First-principles data

MACE-MPA-0 (machine-learned potential) gives tetragonal CaPdCl4 (space group I4/mcm, No. 140) a lowest zone-centre optic mode frequency (negative when imaginary) of 61.53 cm⁻¹. r²SCAN+rVV10 gives trigonal Ni2Ga2Se5 (space group P-3m1, No. 164) a lowest zone-centre optic mode frequency (negative when imaginary) of 31.19 cm⁻¹.